First-principles data

Ga-doped diamond (Fd-3m) with [Ga] = 5.5×10²¹ cm⁻³ (3.12 at.% on C sites), periodic array of neutral dopants, at the undoped r2SCAN lattice, no spin-orbit coupling
functional: r2SCAN meta-GGA
remark: not checked against measurements; its carriers are neither clearly free nor bound; the valence band edge is ill-defined
average energy of the Ga p states in the valence band relative to the VB edge: -0.49 eV
bottom of the Ga p level in the valence band (above the valence band edge): -0.76 eV
top of the Ga p-like level in the VB relative to the VBM: -0.13 eV
filling of the Ga p level in the valence band: 100 %
share on Ga of the Ga p level in the valence band: 28 %